First-principles data

1. BrPtS [#12]: HSE06+D3 computed minimum direct energy gap 2.41 eV, mass per unit volume 7.63 g cm⁻³, decomposition energy (negative if stable) 72 meV per atom